metallic rhodium (No. 225), (100) biaxial tension, equal in-plane strains, zero out-of-plane normal stress | r²SCAN (remark: not checked against measurements; run without spin, though a magnetic state lies lower at the highest stress; approximate; only a few wavevectors were tested) | true stress at the first instability (by a soft phonon): 21.7 GPa | engineering biaxial strain at the first instability: 7.2 %